Calculated properties

## SiO2 on (110)-oriented Si, Si atom (bonded to 4 O at 1.59 to 1.63 Å; 3.4 Å from the defect's centre; 2.5 Å into the amorphous SiO2 from the interface) at interstitial H (charge -1; 0.1 Å into the Si from the interface) in a stack
HSE06 ΔSCF results
remark: atoms' shifts narrowly missed their lab check; one small model of the interface; the frozen core made Si's shifts 12% too large in test molecules
core-level Si 2p binding-energy shift (relative to the same atom without the defect): -0.76 eV